{"formula": "fluorosilicate glass (SiOF) with 7 atomic percent fluorine (model composition Si36F8O68)", "case": "reaction Si-O + NH3 → Si-NH2 + H-O of one molecule with one Si-O bond, mean over 3 typical bonds", "xc": "rev-vdW-DF2 on r2SCAN+rVV10 geometries", "remark": "barely checked against measurements; the glass is a bond-switching model; probably about 0.2 eV too low, to judge by coupled cluster on molecules; at some sites it includes the molecule's move from another atom, where it may react more easily", "energy barrier relative to the most stable pre-reaction complex at the bond [eV]": 1.74}
{"formula": "tetragonal (P42/nmc) HfO2 with La on 12.5% of the cation sites and compensating vacancies on 3.12% of the O sites, with the dopants clustered on neighbouring sites", "case": "stress-free, Hf28La4O62 cell", "xc": "r2SCAN+rVV10", "remark": "not checked against measurements; the tetragonal cell is distorted, and is tetragonal only on average", "mean electronic dielectric constant": 4.66}
{"formula": "AlN(10-10), with one NH2 on each top Al and one H on each top N", "case": "reaction N-H* + N-AlEt2* → (N)2AlEt* + C2H6 (later ligand exchange; following N-H* + AlEt3 → N-AlEt2* + C2H6; the grafted Al is bonded to one N and one NH2 of the surface), 0.93 nm² cell", "xc": "ωB97M-V//r2SCAN+rVV10", "remark": "not checked against measurements", "ΔE to the non-interacting products (reaction energy) [eV]": 0.79, "reaction energy to infinitely separated products (best site among those sampled) [eV]": 0.23, "pre-desorption reaction energy (to adsorbed products) [eV]": 0.51, "desorption energy E_des (gaseous product) [eV]": 0.29}
{"formula": "amorphous In-Ga-Zn oxide (In:Ga:Zn = 3:2:1)", "case": "O atom (bonded to 2 In and 1 Ga; 3.44 Å from the defect) at interstitial H (charge -1; as a hydroxyl; nearest metals In at 2.6 Å, In at 2.7 Å, In at 2.9 Å, In at 2.9 Å and Ga at 3.2 Å)", "xc": "r²SCAN", "remark": "not checked against measurements; a learned potential made the glass; it may ionize in a larger cell; metals trap two of the electrons, and in HSE06 such forms are almost never as stable as charge +1; without the cell's charged background, about 0.2 eV higher per unit of positive charge; with the core hole its sign may differ", "initial-state chemical shift of the O 1s binding energy from its mean in the defect-free film [eV]": -0.15, "change in the atom's initial-state O 1s binding energy on introducing the defect [eV]": -0.08}
{"formula": "bare Ru(0001)", "case": "HfCl4 adsorbed on a full inhibitor layer of benzotriazole (bound by benzotriazole → C6H5N3*; 1.9 per nm²), 1.57 nm² cell, gas at 10 Pa", "xc": "transition-state theory on rev-vdW-DF2//r2SCAN+rVV10", "remark": "not checked against measurements; with estimated vibrations", "log10 θ_eq of the intact molecule at 250 °C, neglecting reactions": 0.0}
{"formula": "freestanding (100)-oriented antipolar Pbca HfO2 thin film with a thickness of 6 cation layers", "case": "indexed on a 10.0 × 5.2 × 5.0 Å cell, with 3 H2O taken up on each face per 26 Å² cell", "xc": "one-shot HSE06 on r2SCAN+rVV10 orbitals and geometries", "remark": "not checked against measurements", "excess energy over the bulk monoclinic (P21/c) polymorph and free H2O molecules at 0 K [meV per cation]": -20.3, "ΔE_bulk of the parent phase relative to the m-phase (P21/c) [meV per cation]": 56.9}
{"formula": "pristine Ir(111)", "case": "surface Ir atom (bonded to H and 9 Ir; level with the adsorbate-free surface's top heavy atom; one of 2 alike) beside reacted Si2H6 (split into H2Si2 (on Ir) and 4 × H (on Ir)), coverage 0.98 per nm²", "xc": "r2SCAN ΔSCF on r2SCAN+rVV10 geometries", "remark": "its lab check passed, but had no case like this; other products may be lower", "Fermi-referenced Ir 4f7/2 XPS binding energy calibrated to a single measured peak [eV]": 60.34, "Ir 4f7/2 chemical shift referenced to the substrate's own Ir 4f7/2 line [eV]": -0.47, "initial-state term of ΔE_B(Ir 4f7/2) relative to the substrate line [eV]": -0.49, "final-state contribution to the Ir 4f7/2 core-level shift relative to the substrate peak [eV]": 0.02}
{"formula": "reaction Ru(CO)2(N2)(g) + e⁻ → Ru(CO)2⁻(g) + N2(g)", "xc": "PBE0-D3(BJ)//ωB97X-D3(BJ)", "remark": "not checked against measurements", "0 K thermochemical threshold energy [eV]": -0.46}
{"formula": "a-TiO2 with an OH site density of 4.1 sites/nm²", "case": "reaction C6H11* + H2 → C6H12 + H* at a full inhibitor layer of 3-hexyne (bound by hexyne + H* → C6H11*; 2.7 per nm²), 1.46 nm² cell, gas at 10 Pa", "xc": "transition-state theory on HSE06-D3(BJ)//r2SCAN+rVV10", "remark": "r2SCAN+rVV10 missed its lab check on layers' densities and losses; one patch of a glass that a learned potential made; with estimated vibrations", "log10(k/s⁻¹) from the adsorbed state at 250 °C": -20.6}
{"formula": "Si(100)-(2×1) with the dangling bond of every dimer atom saturated by one H", "case": "C atom (in C13H17HfO; bonded to 3 C and Hf; one of 2 alike) of the adsorbed product of the step Si-H* + Hf(MeCp)2Me(OMe) → Si-Hf(MeCp)2(OMe)* + CH4, coverage 0.85 per nm²", "xc": "r2SCAN ΔSCF on r2SCAN+rVV10 geometries", "remark": "not checked against measurements; the product may have lower forms", "core-level C 1s binding-energy shift (relative to C bonded to 3 C and Hf in gaseous Hf(MeCp)2Me(OMe)) [eV]": -0.24, "initial-state part of the C 1s shift (relative to C bonded to 3 C and Hf in gaseous Hf(MeCp)2Me(OMe)) [eV]": 1.06, "final-state (screening) part of the C 1s shift (relative to C bonded to 3 C and Hf in gaseous Hf(MeCp)2Me(OMe)) [eV]": -1.30}
{"formula": "bare W(110)", "case": "(cyclopentadienyl)trimethoxohafnium adsorbed on a full inhibitor layer of acetic acid (bound by AcOH → C2H3O2* + ½ H2; 7.4 per nm²), 1.48 nm² cell", "xc": "r2SCAN+rVV10", "shortest distance from the molecule's Hf to an inhibitor's C [Å]": 3.85, "vertical distance of the precursor's Hf above the undisturbed layer's highest heavy atom [Å]": 3.7, "net Bader charge on the adsorbed molecule [e]": 0.00}
{"formula": "an isolated pair of neutral La and Ta atoms", "case": "lowest electronic state found, relative to the separate atoms", "xc": "scalar-relativistic r2SCAN", "remark": "not checked against measurements", "interatomic potential at 0.9 Å [eV]": 481.5, "interatomic potential at 1 Å [eV]": 301.9}
{"formula": "aqueous conversion of [InF2(H2O)4]⁺ (octahedral, singlet) to [InF2(H2O)5]⁺ (pentagonal bipyramidal, singlet)", "case": "balanced by liquid water", "xc": "ωB97M-V/SMD//B3LYP-D4 with no outer waters", "remark": "not checked against measurements; a structure keeps a stray imaginary mode", "standard free energy change ΔG° at 25 °C [kJ/mol]": 16.2}
{"formula": "amorphous InGaZnO4 (cooled at 3 K/ps)", "case": "O atom (bonded to 2 In, 1 Ga and 1 Zn; 3.23 Å from the defect) at interstitial H (charge -1; as a hydroxyl; nearest metals Ga at 2.4 Å, Zn at 2.6 Å, Ga at 2.6 Å, In at 2.7 Å and In at 2.9 Å)", "xc": "r²SCAN", "remark": "such values missed their lab check; a learned potential made the glass; metals trap two of the electrons, and in HSE06 such forms are almost never as stable as charge +1; includes a lasting rearrangement of the glass", "¹⁷O quadrupole coupling constant (C_Q) [MHz]": 1.71, "quadrupolar asymmetry parameter η_Q": 0.49}
{"formula": "formation of [CeF5(H2O)2]⁻ from [CeF4(H2O)4] and F⁻ in aqueous solution with release of 2 H2O", "xc": "PBE0-D3(BJ)/SMD//B3LYP-D4 with no outer waters", "remark": "the same calculation in ωB97M-V/SMD missed its lab check; the method's mean absolute error on like measurements is 8.8 log units", "log10 K_assoc at T = 25 °C": 18.5}
{"formula": "low quartz (silica)", "case": "As_Si–V_Si complex, charge 0, spin 1/2, about C1 symmetry, nucleus: O with 2 Si at 1.67 Å, part of the defect, 2.88 Å from the atom with the most spin", "xc": "r2SCAN on HSE06 geometries", "C_Q(¹⁷O) [MHz]": -7.76, "Voronoi atomic spin population ρ [electrons]": -0.001}
{"formula": "gas-phase dissociative electron attachment e⁻ + ZnEt(vinyl) → Zn(vinyl) + C2H5⁻", "xc": "B2GP-PLYP-D3(BJ)//ωB97X-D3(BJ)", "remark": "not checked against measurements", "0 K thermochemical threshold energy [eV]": 3.19}
{"formula": "Sr10Al4Si6O", "sg": "#71", "case": "r2SCAN structure, axes a < b < c", "xc": "r²SCAN", "Sharvin conductance per unit area through the (001) plane [×10¹⁵ S/m²]": 0.0159, "Sharvin conductance per unit area through the (100) plane [×10¹⁵ S/m²]": 0.128, "Sharvin conductance per unit area through the (010) plane [×10¹⁵ S/m²]": 0.0129, "Sharvin conductance per unit area through the (110) plane [×10¹⁵ S/m²]": 0.120, "Sharvin conductance per unit area through the (101) plane [×10¹⁵ S/m²]": 0.123, "Sharvin conductance per unit area through the (011) plane [×10¹⁵ S/m²]": 0.0150}
{"formula": "MgO (halite structure)", "case": "(001) film clamped to the lattice of TiN, space group I4/mmm", "xc": "HSE06 on r2SCAN+rVV10 geometries", "remark": "not checked against measurements; functionals give different space groups", "calculated energy gap [eV]": 6.5}
{"formula": "atomic F adsorbed on bare MgO(100)", "case": "coverage 0.71 per nm²", "xc": "r2SCAN+rVV10", "slab deformation energy [eV]": 0.76, "interaction energy (E_int) of the distorted fragments, adsorbate and surface [eV]": -2.75, "ΔE_c,nl on adsorption (nonlocal dispersion term) [eV]": -0.06, "ΔZPVE upon adsorption [eV]": 0.03, "highest harmonic ν̃ of the adsorbate [1/cm]": 393}
{"formula": "cobalt adatom on gold (111)", "xc": "RPBE", "remark": "the same calculation in r2SCAN+rVV10 missed its lab check on metal adatoms", "E_b of the adatom relative to the free atom (negative = bound) [eV]": -2.337}
{"formula": "SnNb3S6", "sg": "P6322", "case": "r2SCAN structure", "xc": "HSE06 + Boltzmann transport with a constant mean free path", "remark": "not checked against measurements", "three-axis average of the transverse orbital MR at a field-mean free path product of 100 T nm [%]": 0.76, "three-axis average of the transverse orbital MR at a field-mean free path product of 1000 T nm [%]": 38, "longitudinal orbital magnetoresistance Δρ/ρ at Bℓ = 100 T nm, averaged over three axes [%]": 0.022, "longitudinal orbital magnetoresistance Δρ/ρ at Bℓ = 1000 T nm, averaged over three axes [%]": 0.23}
{"formula": "freestanding (001)-oriented rutile SnO2 (P42/mnm) film 16 cation layers thick", "case": "bare", "xc": "r2SCAN on r2SCAN+rVV10 geometries", "remark": "not checked against measurements", "specific surface energy (mean of both faces) [J/m²]": 2.1, "E − E_bulk(rutile, P42/mnm) [meV per cation]": 376.4, "magnitude of the vacuum-level offset between the two faces [eV]": 0.00}
{"formula": "zinc-blende boron phosphide", "case": "Ru_B center, with the pure elements as reservoirs", "xc": "HSE06", "remark": "a hybrid suits this metal reservoir poorly; not checked against measurements", "ΔH_f (E_F = E_VBM + E_g/2) [eV]": 2.70, "q minimizing the formation energy E_f(q) at E_F = E_g/2 above the VBM [e]": 1, "charge-state +1 formation energy (E_F at the VB maximum) [eV]": 1.72, "charge-state 0 formation energy (E_F at the VB maximum) [eV]": 2.88, "charge-state -1 formation energy (E_F at the VB maximum) [eV]": 4.52}
{"formula": "solution-phase reaction H2O2 + Si(OH)2(GeH3)2 → H2O + Si(OH)2(GeH3)(OGeH3) (solvent: water)", "case": "undissociated molecules at 1 mol/L in pure water, no explicit solvent", "xc": "PBE0-D3(BJ)/SMD//B3LYP-D4", "remark": "checked against only a few measurements", "Gibbs free energy of reaction at 25 °C [kJ/mol]": -449.2}
{"formula": "reaction Co(tmeda)Cl2(g) + 3 SiH3N(CH3)2(g) → CoSi2(s) + tmeda(g) + 3 CH3NCH2(g) + SiCl2(g) + 6 H2(g)", "case": "tmeda: tetramethylethylenediamine", "xc": "RPBE//rev-vdW-DF2", "remark": "this method missed its lab check, putting depositions too far uphill", "reaction energy (electronic) [eV]": 2.72, "reaction free energy at 200 °C with each gas at 1 bar [eV]": -2.29, "reaction free energy at 300 °C with each gas at 1 bar [eV]": -3.16, "reaction free energy at 400 °C with each gas at 1 bar [eV]": -4.04}
{"formula": "H/Si(001)-(2×1) surface", "case": "reaction SiH3CH3(g) + H* → SiH2CH3* + H2(g) (exchange with a surface group; the two bonds swap partners) at a surface Ge atom next to Si, 2.36 nm² cell", "xc": "HSE06-D3(BJ)//r2SCAN+rVV10 with a ωB97M-V cluster correction", "remark": "not checked against measurements", "energy barrier relative to the adsorbed reactants [eV]": 2.30, "E(TS) − E(separated reactants) [eV]": 1.98, "overall E_a (max. rise from any state to a later state, incl. desorption) [eV]": 2.30}
{"formula": "isolated neutral B–Sb diatomic system", "case": "lowest electronic state found, head-on collision, by centre-of-mass energy", "xc": "scalar-relativistic MP2", "remark": "not checked against measurements", "distance of closest approach r_0 at E = 1000 eV [Å]": 0.4026, "distance of closest approach r_0 at E = 3000 eV [Å]": 0.2544}
{"formula": "4H-SiC", "sg": "P63mc", "case": "vacancy of Si next to interstitial O, 4H polytype, charge -1, spin 1/2, on the hexagonal site of Si, about Cs symmetry, nucleus: C with 3 Si at 1.79 Å, 3.45 Å from the atom with the most spin", "xc": "PBEsol on HSE06 geometries", "¹³C Fermi contact term a [MHz]": 51.5, "axial component b of the carbon-13 hyperfine tensor (A∥ = a + 2b) [MHz]": 12.7, "Voronoi atomic spin population ρ [electrons]": 0.145}
{"formula": "gas-phase reaction BMe2(NC4H8) → BMe2 + NC4H8", "case": "NC4H8: pyrrolidino", "xc": "a collision-limit estimate on ωB97M-V//PBE0-D3(BJ)", "remark": "not checked against measurements", "upper-bound log10 k(p→∞) at 200 °C, with k in s⁻¹": -37.3, "upper-bound log10 k(p→∞) at 300 °C, with k in s⁻¹": -27.2, "upper-bound log10 k(p→∞) at 400 °C, with k in s⁻¹": -20.1}
{"formula": "O-covered Cu(110) at a coverage of 22.3 O atoms/nm², starting from the clean surface", "case": "removal of one surface atom as Cu(g), 0.72 nm² cell", "xc": "RPBE//r2SCAN+rVV10", "remark": "not checked against measurements; a rebuilt layer, which a real surface needn't reach; an upper bound; r2SCAN+rVV10's magnetism here may be an artefact", "lowest-energy removal cost among the sites examined, any ligands taken off the surface [eV]": 3.60}
{"formula": "amorphous Si3N4 with surface densities of 4.3 NH2 and 4.3 NH per nm²", "case": "reaction [C2F3O2]* + HfCp(NMe2)3 → NMe2* + [C2F3O2]Hf(C5H5)(NMe2)2 (HfCp(NMe2)3 = (cyclopentadienyl)tris(dimethylamido)hafnium) at a full inhibitor layer of CF3COOH (bound by CF3COOH + NH2* → C2O2F3* + NH3; 3.4 per nm²), 1.16 nm² cell, gas at 10 Pa", "xc": "transition-state theory on ωB97M-V//r2SCAN+rVV10", "remark": "not checked against measurements; a higher saddle may lie on the way; its edge-sharing tetrahedra may be unusually reactive; one patch of a glass that a learned potential made; the slab has a lower form; with estimated vibrations", "log10(k/s⁻¹) from the adsorbed state at 250 °C": -16.8}